Computed values

With DFT-LDA, we obtain for Al2CuSe4 (space group I-42m, tetragonal) a volume of 22 Å³ per atom.

Calculations on Sn2SSeTe2 (space group C2, monoclinic) with DFT (PBEsol) yield a mean electron effective mass of 0.08 electron masses.

Calculations on Rb2TeO2F4 (space group I4/m, tetragonal) (-2.4% uniaxial strain along [001], other dimensions held) with MS-PBEl yield a calculated band gap of 3.7 eV.

With PET-OMAD-S (machine-learned potential), we obtain for Zn3HgCdSe5 (space group Imm2, orthorhombic) a bulk modulus of 57 GPa.

With PET-OMAD-S (machine-learned potential), we obtain for Mg3CaAsSe2Cl (space group Immm, orthorhombic) a volume of 22 Å³ per atom.

With DFT (r2SCAN), we obtain for Al2Cu2SO3 (space group Pm, monoclinic) (remark: doubtful) a mean electronic relative permittivity of 6.097 and a long-wavelength refractive index (mean over directions) of 2.469.

With DFT (PBEsol), we obtain for HgCN2 (space group R-3m, rhombohedral) (remark: doubtful) a static dielectric constant of 20.

Calculations on WPbSrO6 (space group P312, trigonal) with optB86b-vdW yield a mean electron effective mass of 0.46 electron masses.

Calculations on chalcopyrite ZnSiAs2 (at 1.5 GPa) with DFT (PBEsol) yield a calculated band gap of 1.0 eV. Measurements on ZnSiAs2 (chalcopyrite, I-42d) at ambient pressure find a band gap of 1.7 eV (298 K).

Calculations on NbZn6Sn (space group P4/mmm) with DFT (PBEsol) yield a formation energy of 0.0 eV per atom.

With HSEsol, we obtain for VInCaF6 (space group P312, trigonal) (-2.25% uniaxial strain along [0001], other dimensions held) (remark: without LO-TO splitting) a highest zone-center phonon frequency of 520 cm⁻¹.

With DFT (r2SCAN), we obtain for ordered InP0.25As0.75 (space group C2/m, monoclinic) a density of states within about 0.4 eV of the Fermi level of 0.463 states/eV per atom.

With DFT (r2SCAN), we obtain for BeTe (space group F-43m) (+3.38% shear strain between [110] and [001]) a mean distance to the nearest neighbour of 2.431 Å, a shortest distance from Te to its first shell of neighbours of 2.431 Å and a longest distance from Te to its first shell of neighbours of 2.475 Å.

Calculations on Zn2Pb2SeS3 (space group Pm) with hybrid DFT (HSE06) yield a lowest optical phonon at the zone centre (negative if imaginary) of 43.12 cm⁻¹.

With DFT (PBEsol), we obtain for ZrHf3CN3 (space group Immm, orthorhombic) a formation energy of -1.7 eV per atom.

With DFT (r2SCAN), we obtain for MnCoScGe2 (space group F222, orthorhombic) a volume of 15 Å³ per atom.

With hybrid DFT (HSE06), we obtain for Au3Pt (space group P-6m2, hexagonal) (remark: doubtful: it includes the strain energy of another functional's geometry) a formation energy of 0.0 eV per atom.

With MGGAC, we obtain for zinc-blende ZnSe (space group F-43m) (+0.5% uniaxial strain along [110]) a calculated smallest direct gap of 2.689 eV. Experiment gives unstrained ZnSe (F-43m) a band gap of 2.7 eV (bulk).

Calculations on RbC2O2 (space group C2/m) (on the lattice of CsC2O2) with OFR2 yield a calculated band gap of 2.7 eV.

With DFT (r2SCAN), we obtain for wurtzite GaP (-0.75% biaxial strain in the (10-10) plane) a lowest optical phonon at the zone centre (negative if imaginary) of 79.88 cm⁻¹, a mean electronic relative permittivity of 9.148 and a long-wavelength refractive index (mean over directions) of 3.025. In experiments on unstrained GaP (F-43m), the refractive index is 3.3 (at 1-2 THz). In experiments on unstrained GaP (cubic, F-43m), the electronic permittivity is 9.1.

Calculations on ZnAl2GeO6 (space group R3, rhombohedral) with DFT (r2SCAN) yield a calculated band gap of 4.3 eV.

With MACE-MPA-0 (machine-learned potential), we obtain for La6BiO12 (space group R-3) a volume of 17 Å³ per atom.

With DFT (PBEsol), we obtain for AuIn2 (space group Fm-3m) (+0.5% biaxial strain in the (110) plane) a density of states within about 0.2 eV of the Fermi level of 0.345 states/eV per atom, a mean Fermi velocity of 11.54 10⁵ m/s, an energy relative to the unstrained cell of 0.180 meV/atom and a mean in-plane stress, positive in tension of 0.396 GPa.

Calculations on W3B2 (space group P4/mbm, tetragonal) with DFT (PBEsol) yield a formation energy of -0.3 eV per atom.